LDA on r²SCAN+rVV10 geometries run on unsupported 6-cation-layer (010) slab cleaved from ferroelectric o-HfO2 (Pca21), polar axis c, 2×1 cell, bare, doped with 2 La for Hf and 1 O vacancy per 53 Å² cell, dopants in the second cation layer at the face with the higher vacuum level before doping (remark: the same calculation in r2SCAN+rVV10 missed its lab check; includes the doped film's leaving its phase with the dopants in the middle) finished: E_seg vs. slab center (negative favors segregation) = -0.133 eV per La
LDA on r²SCAN+rVV10 geometries run on unsupported 6-cation-layer ZrO2 (-111) slab cleaved from the monoclinic P21/c phase, with 2 H2O taken up on each face, doped with 2 La for Zr and 1 O vacancy per 44 Å² cell, dopants in the outermost cation layer (remark: the same calculation in r2SCAN+rVV10 missed its lab check; includes a lasting rearrangement of the host) finished: E_seg vs. slab center (negative favors segregation) = -1.028 eV per La
PBEsol on r²SCAN+rVV10 geometries run on unsupported ultrathin film of rutile-phase GeO2 (P42/mnm) consisting of 6 cation planes parallel to (110), 2×1 cell, bare, doped with 2 La for Ge and 1 O vacancy per 36 Å² cell, dopants in the second cation layer (remark: the same calculation in r2SCAN+rVV10 missed its lab check) finished: E_seg vs. slab center (negative favors segregation) = 0.002 eV per La
LDA on r²SCAN+rVV10 geometries run on anatase TiO2 (101) (bulk I41/amd, free-standing slab, 6 cation layers), 2×1 cell, bare, doped with 2 La for Ti and 1 O vacancy per 39 Å² cell, dopants in the second cation layer (remark: the same calculation in r2SCAN+rVV10 missed its lab check) finished: E_seg vs. slab center (negative favors segregation) = -0.151 eV per La